Calculated properties

Q: What does MVS give for SiHBr₃ (P6₃)?
A: The effective mass of electrons is 1.04 m0.

Task: estimate the HSE06 result for ordered RbMg₀.₅Cd₀.₅F₃ (Fm3̄m) ((001)-plane biaxial strain: +1%).
Answer: effective mass of electrons 0.53 m0